Calculated properties

HfZr4Au (P4/mmm) was studied in LAK, where its density of states within about 0.2 eV of the Fermi energy equals 0.991 states/eV per atom. TiTaAl (P6_3/mmc) was studied in LDA, where its formation enthalpy equals -0.32 eV atom⁻¹. Cd5ZnSeS3Te2 (Cm) was studied in r2SCAN, where its formation enthalpy equals -0.71 eV atom⁻¹. Within r2SCAN, Ni2AgSn (Cmcm) is found to have a formation enthalpy of 0.02 eV atom⁻¹. Ti2CoAl3 (P4/mmm) was studied in WC (remark: doubtful: it includes the strain energy of another functional's geometry), where its formation enthalpy equals -0.48 eV atom⁻¹. Cs2VMnF6 (Fm-3m) was studied in HSE06, where its net magnetic moment μ equals 0.20 Bohr magnetons per atom. ScAlN2 (R3m) was studied in LDA, where its calculated minimum direct energy gap equals 3.093 eV. Within HSE06, Rh2Ni3 (Immm) (-1% biaxial strain in the (100) plane) is found to have a density of states within about 0.2 eV of the Fermi energy of 0.353 states/eV per atom, a spin polarisation near the Fermi level of -38.83 %, a largest local magnetic moment (spin contribution) of 1.162 μB, a strain energy of -13.87 meV per atom and a mean biaxial stress (tension positive) of -1.562 GPa. Within HSE06, MgHg3Se2Te2 (Cmm2) is found to have a V/N of 31.6 Å³ per atom. Within r2SCAN, YNiSiN (P4/nmm) is found to have a c33 of 337.0 GPa, a c44 of 105.2 GPa, a VRH Poisson's ratio of 0.279, a polycrystalline P-wave velocity of 6.885 km s⁻¹, a S-wave velocity of the polycrystalline material of 3.812 km s⁻¹ and an elastic-constant Debye temperature TD of 530.5 K. Na4H2O2BrCl (Pm) was studied in PET-OMat-S (machine-learned potential) (remark: without LO-TO splitting), where its ω_max(Γ) equals 3684 1/cm. Hf4NbVC6 (C2/m) was studied in PET-OMat-S (machine-learned potential), where its bulk modulus B0 equals 245 GPa.